optB88-vdW predicts that D022 VPt₃ (-0.75% uniaxial strain along [110]) has a computed band-gap energy of 0.00 eV.
r2SCAN gives Mg6 S1 Se5 in P-62m a computed band-gap energy of 3.24 eV.
TASK gives As1 Cu1 Na2 in Cmcm (-1% uniaxial strain along [001]) a computed band-gap energy of 1.36 eV.
AM05 gives Nb4CuSn in I422 a computed band-gap energy of 0.00 eV.
HSE06 predicts that ordered Ba₀.₂₅Ca₀.₇₅S in P4/mmm (at 2 GPa) has a computed band-gap energy of 3.05 eV.
evGW0@r²SCAN gives S1 Se2 Si2 Te1 in Cm a computed band-gap energy of 3.14 eV.
r2SCAN predicts that F6 Pb1 Rb2 Zn1 in Fm-3m (on the lattice of Rb2CdZnF6) has a computed band-gap energy of 4.42 eV.
evGW@r²SCAN predicts that Al1 Sc1 Se3 Te1 Zn1 in P1 (on the lattice of ZnGaAlSe3Te) has a computed band-gap energy of 3.17 eV.